Calculated properties

Within DFT-HSE06, the ordered Ge0.3125Si0.6875 (010) surface (P1, triclinic) (terminated by Ge over Si and Si, from the bulk band edges) is found to have an ionization potential (IP) of 5.15 eV. Within DFT-HSE06, the fergusonite LuNbO4 (010) surface (C2/c, monoclinic) (terminated by 2 O over Lu, from the bulk band edges) is found to have an ionization potential (IP) of 8.60 eV.